Hf2CSi (R-3m, No. 166) was studied in PET-OMat-S (machine-learned potential), where its shear modulus (Hill average) equals 67.67 GPa, its Young's modulus (Hill average) equals 177.9 GPa, its elastic constant C11 equals 268.6 GPa, its elastic constant C12 equals 107.4 GPa, its elastic constant C13 equals 107.2 GPa and its elastic constant C33 equals 258.8 GPa. Within LDA, Co2PBr (P3m1, No. 156) is found to have a net moment of 0.33 μB/atom. NbTeF2 (P4/mmm, No. 123) ((001)-plane biaxial strain: +1.2%) was studied in PBEsol, where its lattice constant a equals 4.092 Å, its lattice constant c equals 5.368 Å, its density equals 4.775 g/cm³, its mean distance to the nearest neighbour equals 2.206 Å, its shortest distance from Nb to its first shell of neighbours equals 2.046 Å and its longest distance from Nb to its first shell of neighbours equals 2.046 Å. CoRu3Si4 (Pm, No. 6) was studied in PBE, where its energy of formation equals -0.54 eV/atom. Within LDA, SrPbSnTiO6 (I-4, No. 82) ((100)-plane biaxial strain: +0.75%) is found to have a hole mass (harmonic mean over directions) of 1.206 m_e, an energy relative to the unstrained cell of 1.283 meV/atom and a mean in-plane stress, positive in tension of 2.425 GPa. Within LDA, Cr2SeTe (Pmn21) (+0.8% uniaxial strain along [100]) is found to have a net moment of 0.00 μB/atom. Within optB88-vdW, a free-standing 2D crystal of Al2SeS (ε_biax = +2% in plane) is found to have a lowest optical phonon at the zone centre (negative if imaginary) of 74.42 cm⁻¹. Si was studied in GW (G0W0@PBE), where its calculated smallest direct gap equals 3.190 eV. Experimentally, Si (Fd-3m) has a smallest direct gap of 3.4 eV (298 K, at Γ). Ir3Co5 (Fmm2, No. 42) was studied in SevenNet-0 (machine-learned potential), where its energy of formation equals 0.06 eV/atom. Within PBEsol, Sr2HfGeO6 (Fm-3m, No. 225) (remark: doubtful) is found to have a hole mass (harmonic mean over directions) of 1.151 m_e. A sheet of TaIrTe4 (+0.5% biaxial strain in its plane) was studied in r2SCAN, where its work function equals 4.55 eV. Within PBE0@PBE, SrCaGaTaO6 (I-4) is found to have a calculated band gap of 6.82 eV. Within HSE03, AlN ((0001)-plane biaxial strain: -0.75%) is found to have a calculated band gap of 5.45 eV. In experiments on unstrained AlN (P63mc), the band gap is 6.02 eV. GaB3N2P2 (P3m1, No. 156) was studied in LDA (remark: doubtful: it includes the strain energy of another functional's geometry), where its energy of formation equals 0.05 eV/atom. Within PBE, vacancy-ordered double perovskite K2TiCl6 (Fm-3m, No. 225) (-0.8% strain applied along the [110] axis) is found to have a calculated smallest direct gap of 2.101 eV. BaAl2B2O7 (R32, No. 155) ((0001)-plane biaxial strain: +3%) was studied in revPBE+D3 (remark: doubtful), where its hole mass (harmonic mean over directions) equals 4.059 m_e. Ca2BiTaO6 (P4/mmm) was studied in PBEsol, where its volume equals 14.8 Å³/atom. A free-standing 2D crystal of BiSbSeTe2 was studied in PBE+D3(BJ) (remark: doubtful), where its ionization energy equals 5.15 eV. MoVS4 (P-6m2, No. 187) was studied in TPSS, where its density of states within about 0.2 eV of the Fermi level equals 0.237 states/eV per atom, its spin polarisation near the Fermi level equals -44.22 % and its largest spin moment on one atom equals 0.798 μB. Within PBE, PtNi3GeSi3 (Pm, No. 6) ((001)-plane biaxial strain: +1.2%) is found to have a volume of 13.6 Å³/atom. Hg2SeTe (R3m, No. 160) was studied in PET-OMat-S+D3(BJ) (machine-learned potential), where its elastic constant C44 equals 11.37 GPa, its Poisson's ratio (Hill average) equals 0.362, its longitudinal speed of sound in a polycrystal equals 2.801 km/s, its transverse speed of sound in a polycrystal equals 1.304 km/s and its elastic Debye temperature equals 137.2 K. Within PET-MAD-S 1.6 (machine-learned potential), cubic perovskite CsPbI3 is found to have a bulk modulus of 15 GPa. When CsPbI3 (orthorhombic Pnma) is measured, the bulk modulus is 27.7 GPa (298 K, synchrotron XRD). Au2Ag3Cu3 (P4mm, No. 99) was studied in EAM (force field), where its shear modulus (Hill average) equals 34.81 GPa, its Young's modulus (Hill average) equals 95.62 GPa, its elastic constant C11 equals 156.8 GPa, its elastic constant C12 equals 107.5 GPa, its elastic constant C13 equals 116.4 GPa and its elastic constant C33 equals 139.7 GPa. Within PBE, K2PbSnBr6 (P4/mmm, No. 123) is found to have a hole mass (harmonic mean over directions) of 0.110 m_e.